Computed values

FrAsSe3 in #4
functional: r2SCAN+rVV10
electron effective mass: 0.79 m₀

CrZrSbO6 in #102
functional: r2SCAN+U
B_0: 213 GPa

Cu2CdTe3O8Cl2 in #13
functional: r2SCAN+rVV10
m_dh*: 4.7 m₀
effective density of states for holes at T = 300 K: 2.6e+20 cm⁻³
VB1–VB2 splitting in the spin channel of the VBM: 0.10 eV

Tl3AgTe2 in P21/c
functional: r2SCAN with spin–orbit coupling
r²SCAN energy gap with spin-orbit interaction: 0.60 eV

MnFe4Ru in #216
functional: DFT-r2SCAN
mean atomic volume: 13 Å3/atom

Tb3Ga5O12 in Ia-3d
functional: DFT-r2SCAN
energy spacing of the two uppermost valence bands: 0.00 eV

Na2Cu4S3 in #12
functional: DFT-HSE06
calculated minimum direct band gap: 0.78 eV
calculated E_gap with SO coupling: 0.77 eV
calculated SOC-corrected minimum direct gap: 0.77 eV

Na2Y2HfS6 in #12
functional: DFT-r2SCAN
b-axis electron effective mass: 0.52 m₀
effective electron mass at 9° to the a* axis: 0.65 m₀
electron effective mass at 9° from the c axis: 1.1 m₀

Mn2Cl3F in #12
functional: r2SCAN+U+rVV10
electron effective mass: 2.50 m₀

Mn2WO5 in #15
functional: r2SCAN+U
maximum sphere-projected spin moment: 4.07 μ_B
avg. spin splitting (VBM − 1 eV to VBM): 0.079 eV
average spin splitting within 1 eV above the conduction band minimum: 0.038 eV

KSr3Br7 in Cmcm
functional: r2SCAN+rVV10
first-neighbor distance r(Sr–Br): 3.00 angstrom
first-neighbor distance r(K–Br): 3.08 angstrom

Rb3BAsP in Cc
functional: r2SCAN+rVV10
energy above hull (E_hull): 0.0 meV/atom
cohesive energy of the solid: 3.09 eV per atom
crystal density: 3.14 g/cm^3

Ca5Cu2Zn in #140
functional: DFT-r2SCAN
average Bader volume per Ca atom: 18.0 Å³
average Bader volume per Cu atom: 36.6 Å³
average Bader volume per Zn atom: 58.5 Å³

Fe2PdPt in Cmmm
functional: DFT-r2SCAN
zz component of the Fe electric-field-gradient tensor in its principal axis system: 3.43 ×10²¹ V/m²
asymmetry parameter of the electric field gradient at Fe: 0.04
zz component of the Pd electric-field-gradient tensor in its principal axis system: 3.65 ×10²¹ V/m²
asymmetry parameter of the electric field gradient at Pd: 0.96
absolute value of eQV_zz/h at the palladium nucleus: 58.2 MHz
highest-frequency Pd NQR line: 15.5 MHz

Er2H2IBr3 in P3m1
functional: r2SCAN+rVV10 shifted to the HSE06 gap
remark: 4f levels left out
lowest photon energy with direct absorption coefficient α_dir ≥ 1 μm⁻¹: 4.34 eV
calculated absorption onset relative to the band gap: 0.23 eV
lowest photon energy with direct absorption coefficient α_dir ≥ 10 μm⁻¹: 4.50 eV
linear absorption coefficient (direct transitions, 589 nm): 0.00 per μm
theoretical maximum power conversion efficiency of a 0.5 μm thick solar cell from direct absorption: 0.0 %

C11H10O2 in #2
functional: r2SCAN+rVV10
hole effective mass at 3 degrees from the crystallographic a direction: 1.3 m₀
effective hole mass along a direction tilted 14° from the normal to the a–b plane: 4.0 m₀
m_h* (⊥ ac plane): 40 m₀

ScZn5 in #191
functional: DFT-r2SCAN
ρλ along the worst axis: 14.1 ×10⁻¹⁶ Ω m²

Mn2P3O10 in #2
functional: r2SCAN+U
effective density of states for holes at T = 300 K: 2.9e+20 cm⁻³
VB1–VB2 splitting in the spin channel of the VBM: 0.09 eV
energy spacing ΔE between the α- and β-spin valence-band tops: 1.18 eV

Np3PuO8 in #221
functional: DFT-r2SCAN
heat of formation: -3.7 eV per atom

Cs3SnTe3 in #15
functional: r2SCAN+rVV10
average Bader volume per Cs atom: 41.3 Å³
average Bader volume per Sn atom: 27.1 Å³
average Bader volume per Te atom: 55.9 Å³

YZr2Ga in Cmcm
functional: DFT-r2SCAN
lightness in the CIE L*a*b* color space: 75
CIELAB a*: 7
CIELAB b* (+ yellow, − blue): -2
C* (CIELAB color): 7

NpOCl in #166, 237Np Mössbauer spectrum
functional: r2SCAN+rVV10
Np IS vs. NpAl2: 24 mm/s

Cs2HgSeBr6 in #139
functional: r2SCAN+rVV10
energy spacing of the two uppermost valence bands: 0.89 eV

Ti2Ni5Ir in #55
functional: DFT-r2SCAN
Ti 3d partial density of states at the Fermi level per eV per Ti atom: 0.16
Ni 3d partial density of states at the Fermi level per eV per Ni atom: 0.63
Ir 5d partial density of states at the Fermi level per eV per Ir atom: 0.53